4H-silicon carbide [P6<sub>3</sub>mc], carbon-on-silicon antisite defect paired with a magnesium dopant on a silicon site, 4H polytype, charge 0, C1 but nearly Cs symmetry, local vibrational mode: the 4th highest of 4, mostly of atoms other than the defect's C, in a phonon gap | r²SCAN (remark: the ground state's spin is unsure) | share of the mode's kinetic energy (on a C 1.42 Å from the defect's C): 0.33 | share of the mode's kinetic energy (on a C 1.56 Å from the defect's C, the higher in share of 2 such): 0.10 | share of the mode's kinetic energy (on a nearby C): 0.09 | share of the mode's kinetic energy (on a C 1.56 Å from the defect's C, the lower in share of 2 such): 0.07 | share of the mode's kinetic energy (on the defect's C): 0.06
amorphous oxide with a metal composition of In:Ga:Zn = 3:2:1, O atom (bonded to 1 In, 1 Ga and 1 Zn at 1.85 to 2.09 Å), defect-free, melt-quenched sample 2 | HSE06 on r2SCAN geometries (remark: such values missed their lab check; a learned potential made the glass) | quadrupole coupling C_Q of ¹⁷O: 5.76 MHz
stack of MoS2, WS2 and WS2 (bottom to top) in AbA CaC BcB stacking, atomic planes listed from the bottom, A/B/C for anions, layers strained to share one in-plane unit cell | r2SCAN+rVV10 (remark: not checked against measurements) | share of the conduction band minimum on layer 2 from the bottom: 0.00 % | share of the conduction band minimum on layer 3 from the bottom: 0.00 %
nitrogen–lutetium neutral-atom pair in isolation, spin-polarized (unrestricted), lowest state found | scalar-relativistic CCSD(T) (remark: less sure, as one determinant describes the pair poorly; unlike r2SCAN's) | net number of unpaired spins (1.4 Å apart): 0.00